Computed values

Within r²SCAN, CoNi3Pt2 [#12] is found to have a modulus of rigidity of 78 GPa and an elastic modulus (E) of 209 GPa.
Within r²SCAN, Ti3Pt2Au2C2 [#166] is found to have a modulus of rigidity of 70 GPa and an elastic modulus (E) of 188 GPa.
Within r2SCAN+rVV10, NaGaTi2O6 [#63] is found to have a modulus of rigidity of 41 GPa and an elastic modulus (E) of 105 GPa.
Within r2SCAN+rVV10, PbHg6In8Te20 [#82] is found to have a modulus of rigidity of 14 GPa and an elastic modulus (E) of 36 GPa.